tetragonal Zn3GaO4 (zinc gallium oxide) in I-42m, Co(Ga) defect, substituted fraction x = 1/4 by r²SCAN -> density of states within about 0.4 eV of the Fermi energy 0.117 states/eV per atom, spin polarization near EF -28.50 %, net spin magnetic moment per cell 2.905 Bohr magnetons, max. atomic spin moment ms 2.479 Bohr magnetons
monoclinic Mg-Au-In-Hg compound Mg4Au6InHg in P2/m by LDA -> density of states within about 0.4 eV of the Fermi energy 0.260 states/eV per atom
TiAl3-type Pd3In in I4/mmm, Sb substituting for Pd (site 2 of 2), 6.67% Sb by HSE06 -> density of states within about 0.4 eV of the Fermi energy 0.291 states/eV per atom
rhombohedral Cr3GaN (chromium gallium nitride) in R-3m, Cd(Ga) defect, substituted fraction x = 1/7 by mBEEF -> density of states within about 0.4 eV of the Fermi energy 0.885 states/eV per atom
rhombohedral Ta-W compound Ta2W5 in R-3m, Hf(W) defect (next to 4 Ta and 4 W), substituted fraction x = 1/20 by r2SCAN+SOC -> density of states within about 0.4 eV of the Fermi energy 0.483 states/eV per atom
cubic Ti-Nb-V compound TiNbV4 in F-43m by r2SCAN+SOC -> density of states within about 0.4 eV of the Fermi energy 1.661 states/eV per atom
La3Co3Ni3As5P in Cmme, close pair by LDA -> density of states within about 0.4 eV of the Fermi energy 0.614 states/eV per atom
tetragonal Hf2Ge (hafnium germanide) in I4/mcm, Be(Ge) defect, doped with 25% beryllium by GGA-PBEsol -> density of states within about 0.4 eV of the Fermi energy 0.753 states/eV per atom
Sc4SnN2S in P-6m2, neutral N vacancy, 32-atom cell by r²SCAN -> density of states within about 0.4 eV of the Fermi energy 0.410 states/eV per atom
Heusler MnFe2Si, Cd(Si) defect, substituted fraction x = 1/8 by r²SCAN -> density of states within about 0.4 eV of the Fermi energy 0.904 states/eV per atom, spin polarization near EF -31.24 %, net spin magnetic moment per cell 50.94 Bohr magnetons, max. atomic spin moment ms 2.727 Bohr magnetons
hexagonal HfZrCGe in P-6m2, neutral Zr(Hf) defect, calculated in a cell of 32 atoms by optB86b-vdW -> density of states within about 0.4 eV of the Fermi energy 0.369 states/eV per atom
tetragonal Ta-Mo compound Ta3Mo5 in P4/mmm, W(Mo) defect (next to 2 Mo and 6 Ta), substituted fraction x = 1/20 by HSE12 -> density of states within about 0.4 eV of the Fermi energy 0.427 states/eV per atom
rhombohedral Cu5Ge (copper germanide) in R32 by BEEF-vdW -> density of states within about 0.4 eV of the Fermi energy 0.280 states/eV per atom
tetragonal Mg-Ti-Pt compound MgTiPt6 in P4/mmm, W(Ti) defect, substituted fraction x = 1/4 by GGA-PBEsol -> density of states within about 0.4 eV of the Fermi energy 0.528 states/eV per atom
hexagonal Th7Te12 (thorium telluride) in P-6, neutral V(Te) defect (site 3 of 4), calculated in a cell of 38 atoms by r²SCAN -> density of states within about 0.4 eV of the Fermi energy 0.436 states/eV per atom
Mg2Ir5B2Ge in P4/mbm, Sb substituting for Ge, 1 in 4 by r²SCAN -> density of states within about 0.4 eV of the Fermi energy 0.165 states/eV per atom
C15 NbCr2, Re(Cr) defect, substituted fraction x = 1/16 by GGA-PBEsol -> density of states within about 0.4 eV of the Fermi energy 1.156 states/eV per atom
RhAg7 in Fm-3m, neutral Rh vacancy, 32-atom cell by r²SCAN -> density of states within about 0.4 eV of the Fermi energy 0.386 states/eV per atom
orthorhombic Nb-W-Ir compound Nb6WIr in Amm2, Sn(Nb) defect (site 2 of 4), doped with 16.7% tin by v2-sregTM -> density of states within about 0.4 eV of the Fermi energy 0.759 states/eV per atom
tetragonal GdFe2B2 (gadolinium iron boride) in I4/mmm, neutral Gd(Fe) defect, calculated in a cell of 25 atoms by r²SCAN -> density of states within about 0.4 eV of the Fermi energy 0.586 states/eV per atom, spin polarization near EF -28.22 %, net spin magnetic moment per cell 55.44 Bohr magnetons, max. atomic spin moment ms 6.858 Bohr magnetons
trigonal Ru-Co-Cu-Al compound RuCoCu2Al6 in P3m1, neutral H(i) defect, calculated in a cell of 30 atoms by optB88-vdW -> density of states within about 0.4 eV of the Fermi energy 0.329 states/eV per atom
cubic HfB12 (hafnium boride) in Fm-3m by optB86b-vdW -> density of states within about 0.4 eV of the Fermi energy 0.099 states/eV per atom
hexagonal Fe-Pd-Ni compound FePdNi6 in P-6m2, Pt(Ni) defect (site 1 of 2), substituted fraction x = 1/18 by HSE06 -> density of states within about 0.4 eV of the Fermi energy 0.273 states/eV per atom, spin polarization near EF -28.31 %, net spin magnetic moment per cell 26.63 Bohr magnetons, max. atomic spin moment ms 3.496 Bohr magnetons
orthorhombic Pd-Au-Cu-Sn compound Pd6AuCu2Sn3 in Pmmm by LDA -> density of states within about 0.4 eV of the Fermi energy 0.443 states/eV per atom
hexagonal Pt-Pd compound PtPd3 in P-6m2 by HSE12s -> density of states within about 0.4 eV of the Fermi energy 1.258 states/eV per atom
rhombohedral Rh3Cu3S8 (rhodium copper sulfide) in R-3m, P(S) defect (next to 1 Cu and 3 Rh), doped with 3.12% phosphorus by r²SCAN -> density of states within about 0.4 eV of the Fermi energy 0.575 states/eV per atom
B11 TiAu in P4/nmm, Mg substituting for Ti, 1 in 16 by HSE06 -> density of states within about 0.4 eV of the Fermi energy 0.443 states/eV per atom
La2Pd3AlSi4 in P-4m2 by r2SCAN-L -> density of states within about 0.4 eV of the Fermi energy 0.344 states/eV per atom
tetragonal Hf-Zr-Co compound Hf2ZrCo3 in P4/mmm, Ni(Co) defect (14-fold site), substituted fraction x = 1/12 by GGA-PBEsol -> density of states within about 0.4 eV of the Fermi energy 0.947 states/eV per atom, spin polarization near EF -3.21 %, net spin magnetic moment per cell 6.682 Bohr magnetons, max. atomic spin moment ms 0.895 Bohr magnetons
trigonal Mg3Y3AuAgCu in P3, neutral B(i) defect, calculated in a cell of 27 atoms by HSE06 -> density of states within about 0.4 eV of the Fermi energy 0.598 states/eV per atom
tetragonal Sc-Ag compound ScAg5 in P4/mmm by optB88-vdW -> density of states within about 0.4 eV of the Fermi energy 0.460 states/eV per atom
orthorhombic Ru-Co-Cu-Al compound RuCo2Cu2Al5 in Amm2 by r²SCAN -> density of states within about 0.4 eV of the Fermi energy 0.339 states/eV per atom, spin polarization near EF -20.58 %, isotropic shear modulus μ (Hill approximation) 93.74 GPa, polycrystalline Young's modulus (Hill) 235.1 GPa, max. atomic spin moment ms 1.128 Bohr magnetons, ν_VRH 0.254